Relaxed structures from a DFT study of these cases:
- the sublimation Ga2(tBu)4(CH5N2)2(s) → Ga2(tBu)4(CH5N2)2(g) (CH5N2 has SMILES C[N-]N); molecular crystal, hypothetical packing copied from the Al analogue, an ordered model of a disordered crystal
- the sublimation 1/2 Ga2(tBu)4(CH5N2)2(s) → GaC9H23N2(g) (CH5N2 has SMILES C[N-]N); molecular crystal, hypothetical packing copied from the Al analogue, an ordered model of a disordered crystal
- gaseous Ga2(tBu)4(CH5N2)2 in the saturated vapor over solid Ga2(tBu)4(CH5N2)2 (CH5N2 has SMILES C[N-]N); molecular crystal, hypothetical packing copied from the Al analogue, an ordered model of a disordered crystal
- gaseous GaC9H23N2 in the saturated vapor over solid Ga2(tBu)4(CH5N2)2 (CH5N2 has SMILES C[N-]N); molecular crystal, hypothetical packing copied from the Al analogue, an ordered model of a disordered crystal
- gaseous Ga2(tBu)4(CH5N2)2 (CH5N2 has SMILES C[N-]N); hypothetical packing copied from the Al analogue, an ordered model of a disordered crystal
- gaseous GaC9H23N2, the monomer of Ga2(tBu)4(CH5N2)2 (CH5N2 has SMILES C[N-]N); hypothetical packing copied from the Al analogue, an ordered model of a disordered crystal

They can include metastable forms, forms that only their symmetry keeps from distorting, and reference structures, such as a clean host or a free molecule. Many lattices were held, and may come from another functional.

The crystal (GaC9H23N2), relaxed in rev-vdW-DF2 with the lattice free:
{"group": "P2_1/c", "cell": {"a": 8.649, "b": 11.961, "c": 12.148, "beta": 110.23}, "sites": [["C", "4e", 0.0132, 0.0883, 0.8098], ["C", "4e", 0.0607, 0.6158, 0.3434], ["C", "4e", 0.1307, 0.5078, 0.3115], ["C", "4e", 0.243, 0.1974, 0.6115], ["C", "4e", 0.2978, 0.0148, 0.9068], ["C", "4e", 0.3265, 0.6111, 0.9998], ["C", "4e", 0.3273, 0.7392, 0.1614], ["C", "4e", 0.3406, 0.6167, 0.1289], ["C", "4e", 0.4909, 0.0706, 0.2947], ["Ga", "4e", 0.1559, 0.5259, 0.1526], ["H", "4e", 0.0039, 0.0981, 0.8983], ["H", "4e", 0.0366, 0.194, 0.4106], ["H", "4e", 0.0511, 0.608, 0.4319], ["H", "4e", 0.0553, 0.1684, 0.7849], ["H", "4e", 0.0649, 0.1345, 0.2174], ["H", "4e", 0.1129, 0.5737, 0.752], ["H", "4e", 0.139, 0.6892, 0.346], ["H", "4e", 0.1564, 0.086, 0.4149], ["H", "4e", 0.2029, 0.2171, 0.0783], ["H", "4e", 0.2041, 0.6383, 0.9409], ["H", "4e", 0.2105, 0.7221, 0.606], ["H", "4e", 0.2824, 0.0251, 0.9934], ["H", "4e", 0.283, 0.2005, 0.708], ["H", "4e", 0.338, 0.7496, 0.2541], ["H", "4e", 0.3503, 0.5259, 0.9742], ["H", "4e", 0.3534, 0.1769, 0.5876], ["H", "4e", 0.3576, 0.0916, 0.8904], ["H", "4e", 0.3846, 0.5549, 0.4158], ["H", "4e", 0.3911, 0.1168, 0.3135], ["H", "4e", 0.4204, 0.6663, 0.9839], ["H", "4e", 0.4273, 0.7104, 0.6477], ["H", "4e", 0.4683, 0.0802, 0.2001], ["H", "4e", 0.4756, 0.5188, 0.8114], ["N", "4e", 0.0601, 0.1128, 0.4412], ["N", "4e", 0.1091, 0.1171, 0.5678]]}

A free molecule (18 C, 2 Ga, 46 H and 4 N atoms), relaxed in rev-vdW-DF2:
70
pbc="F F F"
H -3.134 -2.042 0.121
H -3.695 -0.353 0.1
H -3.05 -1.056 1.615
H 3.134 2.042 -0.121
H 3.695 0.353 -0.1
H 3.05 1.056 -1.615
H 0.427 0.238 2.755
H -1.305 -0.01 3.17
H -0.289 1.054 4.163
H 0.52 3.278 3.283
H 0.128 3.812 1.634
H 1.249 2.434 1.899
H -2.364 3.541 2.299
H -1.88 2.93 3.899
H -2.97 1.968 2.871
H -3.917 3.028 0.623
H -4.451 3.249 -1.061
H -4.384 1.62 -0.36
H -2.418 4.52 -1.654
H -1.786 4.376 0.004
H -0.788 3.872 -1.386
H -3.107 2.456 -2.972
H -2.836 0.823 -2.3
H -1.455 1.837 -2.775
H -0.427 -0.238 -2.755
H 1.305 0.01 -3.17
H 0.289 -1.054 -4.163
H -0.52 -3.278 -3.283
H -0.128 -3.812 -1.634
H -1.249 -2.434 -1.899
H 2.364 -3.541 -2.299
H 1.88 -2.93 -3.899
H 2.97 -1.968 -2.871
H 3.917 -3.028 -0.623
H 4.451 -3.249 1.061
H 4.384 -1.62 0.36
H 2.418 -4.52 1.654
H 1.786 -4.376 -0.004
H 0.788 -3.872 1.386
H 3.107 -2.456 2.971
H 2.836 -0.823 2.3
H 1.455 -1.837 2.775
H 0.549 1.434 -1.616
H 0.916 2.427 -0.351
H -0.549 -1.434 1.616
H -0.916 -2.427 0.351
N -1.615 -0.56 0.071
N 1.615 0.56 -0.071
C -2.923 -1.022 0.507
C 2.923 1.022 -0.507
C -0.488 0.732 3.12
C 0.322 2.917 2.252
C -2.086 2.628 2.851
C -3.864 2.592 -0.387
C -1.816 3.877 -0.98
C -2.453 1.857 -2.304
C 0.488 -0.732 -3.12
C -0.322 -2.917 -2.252
C 2.086 -2.628 -2.851
C 3.864 -2.592 0.387
C 1.816 -3.877 0.98
C 2.453 -1.857 2.304
C -0.858 1.937 2.247
C -2.423 2.468 -0.899
C 0.858 -1.937 -2.247
C 2.423 -2.468 0.899
N 0.61 1.468 -0.582
N -0.61 -1.468 0.582
Ga -1.271 1.354 0.343
Ga 1.271 -1.354 -0.343

A free molecule (9 C, 1 Ga, 23 H and 2 N atoms), relaxed in rev-vdW-DF2:
35
pbc="F F F"
H 2.785 2.179 -1.093
H 2.042 3.118 0.035
H 0.239 3.678 -1.483
H -0.644 2.309 -2.214
H 1.028 2.67 -2.73
H 0.445 0.783 2.958
H 1.927 1.323 2.115
H 2.003 0.001 3.314
H 1.087 -2.252 2.81
H 0.26 -2.612 1.278
H -0.512 -1.547 2.483
H 2.39 -1.82 0.044
H 3.13 -1.493 1.629
H 3.065 -0.201 0.398
H -0.935 -2.576 -0.605
H -2.289 -2.379 -1.74
H -0.651 -1.875 -2.219
H -3.611 -1.075 -0.035
H -2.298 -1.253 1.151
H -2.928 0.366 0.754
H -3.225 -0.157 -2.286
H -1.63 0.42 -2.818
H -2.561 1.344 -1.605
N 2.109 2.151 -0.316
N 0.836 1.753 -0.825
Ga 0.073 0.226 -0.082
C 0.34 2.639 -1.86
C 1.391 0.445 2.502
C 0.449 -1.815 2.015
C 2.508 -1.049 0.825
C -1.356 -1.907 -1.372
C -2.669 -0.619 0.332
C -2.291 0.33 -1.941
C 1.158 -0.601 1.402
C -1.663 -0.504 -0.823

A free molecule (9 C, 1 Ga, 23 H and 2 N atoms), relaxed in rev-vdW-DF2:
35
pbc="F F F"
H -0.528 0.176 -3.623
H -1.81 -0.716 -3.106
H -0.39 -2.676 -2.74
H 1.02 -2.434 -1.671
H 1.004 -1.706 -3.302
H -3.177 2.284 0.071
H -2.968 0.613 0.644
H -2.772 0.992 -1.093
H -1.493 3.129 1.697
H 0.152 2.455 1.781
H -1.236 1.49 2.34
H 0.433 2.98 -0.728
H -1.214 3.65 -0.721
H -0.779 2.379 -1.897
H 3.029 -0.12 0.364
H 3.263 -1.694 1.159
H 2.624 -1.62 -0.5
H 1.929 -0.965 3.118
H 1.662 0.636 2.388
H 0.275 -0.329 2.947
H 1.3 -3.06 1.95
H 0.561 -3.055 0.331
H -0.37 -2.485 1.735
N -1.075 -0.069 -2.785
N -0.228 -0.75 -1.86
Ga -0.043 -0.028 -0.154
C 0.378 -1.943 -2.415
C -2.584 1.358 -0.074
C -0.899 2.202 1.57
C -0.63 2.718 -0.862
C 2.592 -1.125 0.483
C 1.258 -0.387 2.452
C 0.632 -2.49 1.273
C -1.096 1.661 0.149
C 1.179 -1.068 1.08

A free molecule (9 C, 1 Ga, 23 H and 2 N atoms), relaxed in rev-vdW-DF2:
35
pbc="F F F"
H 0.372 -0.215 -2.869
H -0.743 -1.459 -2.723
H 2.074 -2.428 -2.665
H 2.714 -2.133 -1.025
H 2.566 -0.775 -2.177
H -2.968 -2.611 0.741
H -1.454 -2.862 -0.178
H -2.694 -1.732 -0.781
H -1.731 -2.007 2.839
H -0.469 -0.753 2.835
H -0.185 -2.312 2.011
H -2.195 0.903 1.881
H -3.427 -0.381 1.86
H -3.06 0.525 0.372
H 0.359 2.329 -1.987
H 1.809 3.093 -1.29
H 1.913 1.45 -1.956
H 0.622 3.565 0.857
H -0.877 2.823 0.243
H -0.173 2.269 1.781
H 2.793 2.275 0.892
H 2.88 0.609 0.266
H 2.033 0.945 1.797
N -0.138 -0.813 -2.205
N 0.75 -1.526 -1.28
Ga -0.035 -0.188 -0.129
C 2.077 -1.711 -1.818
C -2.195 -2.107 0.128
C -0.942 -1.537 2.219
C -2.607 0.082 1.274
C 1.262 2.132 -1.385
C 0.072 2.607 0.761
C 2.224 1.329 0.78
C -1.55 -0.971 0.927
C 0.923 1.583 0.004
